Calculated properties

| Formula | Theory | Remark | Result |
|---|---|---|---|
| Pnma Sb2Se3(100) on P-3m1 BaMg2Sb2(0001) | r²SCAN+rVV10 | - | work of separation 0.399 J/m²; shortest distance across 2.65 Å; interface dipole 0.237 eV |
| cubic ErSb(100)/hexagonal Ru(0001) junction | r²SCAN+rVV10 | - | work of separation 2.70 J/m²; shortest distance across 2.64 Å; contact potential -1.01 eV |
| hexagonal Zr5Ge3(10-10)/chalcopyrite CaGeN2(001) junction | r²SCAN+rVV10 | this method failed a lab check: work of separation | work of separation 3.30 J/m² |
| monoclinic SrGeO3(11-1)/tetragonal BiOF(001) junction | r²SCAN+rVV10 | - | work of separation 0.532 J/m²; shortest distance across 2.34 Å; interface dipole -0.0415 eV |
| Pmn21 Cu2ZnSiS4(010) on Fm-3m NaI(110), fit 2 | r²SCAN+rVV10 | - | work of separation 0.446 J/m²; shortest distance across 2.74 Å; interface dipole 0.589 eV |
| P41212 TeO2(101) on P4/nmm PbClF(001) | r²SCAN+rVV10 | - | work of separation 0.280 J/m²; shortest distance across 2.32 Å; interface dipole -1.07 eV |
| Fm-3m PbTe(100) on P4/nmm Ba2OTe(001) | r²SCAN+rVV10 | - | work of separation 0.411 J/m²; shortest distance across 3.34 Å; interface dipole 0.820 eV |
| I4/mmm Ba2ZrS4(001) on P-1 HfZrO4(001) [baddeleyite (001)] | r²SCAN+rVV10 | - | work of separation 1.14 J/m²; shortest distance across 2.63 Å; interface dipole -1.51 eV |
| tetragonal Ba2SnO4(001)/rhombohedral CaPdF6(11-20) junction | r²SCAN+rVV10 | - | work of separation 0.737 J/m²; shortest distance across 2.54 Å; interface dipole -3.17 eV |
| hcp Tl(10-11)/hexagonal CdS(10-10) junction | r²SCAN+rVV10 | this method failed a lab check: work of separation | work of separation 0.578 J/m² |
| Fm-3m MgO(100) on Fm-3m Mg2Ge(110) | r²SCAN+rVV10 | - | work of separation 0.505 J/m²; shortest distance across 2.08 Å; interface dipole -1.34 eV |
| tetragonal MgAs4(101)/cubic GaAs(100) junction, fit 2 | r²SCAN+rVV10 | - | work of separation 1.32 J/m²; shortest distance across 2.42 Å; interface dipole -0.486 eV |
| cubic AuZn(100)/zircon-type HfSiO4(110) junction, fit 2 | r²SCAN+rVV10 | this method failed a lab check: work of separation | work of separation 0.883 J/m² |
| trigonal CaMg2Sb2(0001)/tetragonal CuInS2(110) junction | r²SCAN+rVV10 | - | work of separation 0.903 J/m²; shortest distance across 2.39 Å; interface dipole -1.31 eV |
| orthorhombic Sc2S3(001)/cubic Cu3NbS4(110) junction | r²SCAN+rVV10 | - | work of separation 0.908 J/m²; shortest distance across 2.16 Å; interface dipole 0.136 eV |
| cubic TiN(100)/orthorhombic GaO2H(100) junction | r²SCAN+rVV10 | this method failed a lab check: work of separation | work of separation 0.958 J/m² |